First-principles data

single Al adatom on free-standing pristine monolayer h-BN under 6% biaxial tensile strain, activated state for permeation through the membrane
functional: r2SCAN+rVV10
atom-to-midplane distance of the sheet: 1.35 Å
Bader charge on the Al atom: 1.62 e
Hirshfeld-partitioned spin magnetization on Al: 0.66 Bohr magnetons
net magnetic moment (spin): 1 Bohr magnetons
shortest Al–N distance d_min: 1.89 Å
E_def of the sheet: 8.37 eV

the product complex of the gas-phase ligand exchange In(CH3)3 + BH3 → InH(CH3)2 + BH2CH3, singlet
functional: r2SCAN-D4//ωB97X-D3(BJ)
remark: not checked against measurements
enthalpy at 298 K with respect to the infinitely separated reactants: -161.7 kJ/mol

gas-phase reaction MoOF4 + Si(OH)(CH3)(OSiH3)2 → Mo(OSi(CH3)(OSiH3)2)(OH)F4, second reactant: a molecular model of a silanol beside a methyl; surface modeled: a low-k organosilicate
functional: r2SCAN-D4//ωB97X-D3(BJ)
remark: not checked against measurements
enthalpic barrier at 298 K from infinitely separated reactants along the singlet reaction path: 55.2 kJ/mol

Ga(CH₃)₃ + N₂H₄ → Ga(NH₂NH)(CH₃)₂ + CH₄ TS (protolysis, gas phase), on the singlet potential energy surface
functional: ωB97X-D3(BJ)
abs(ν_imag): 1550 1/cm
r_Ga–H (extra reactant–reactant bond): 1.86 Å
Ga–H Mayer BO (additional inter-reactant bond): 0.15
Hirshfeld charge of the first reactant fragment: 0.01 e